Computed values

Task: estimate the vdW-DF-cx result for Cu substituting for Pt in RhPt2ZnO6 (space group Cmmm) (1 in 6) (remark: doubtful: the k-mesh, or the interpolation on it, may be too coarse).
Answer: net spin moment of the cell 0.398 μB and largest spin moment on one atom 0.197 μB

Q: What does r²SCAN give for substitutional iron on the nickel site (site 2 of 2) in kagome-staircase nickel orthovanadate (1 of 6 replaced)?
A: The net spin moment of the cell is 14 μB and the largest spin moment on one atom is 3.563 μB.